GGA-PBE predicts that a Ga dopant on a Ge site (site 1 of 5) in Ge5SiN8 in Pm, #6 (1 in 10) (remark: doubtful: the moment doesn't fit the electron count, so bands are partly filled on this k-mesh) has a total spin moment ms of the cell of 0.702 μ_B and a max. atomic spin moment ms of 0.174 μ_B.
GGA-PBE gives a neutral Ni-on-Sn antisite (10-fold site) in Zr2PtNiSn2 in R3m (24-atom cell) (remark: doubtful) a total spin moment ms of the cell of 0.132 μ_B and a max. atomic spin moment ms of 0.044 μ_B.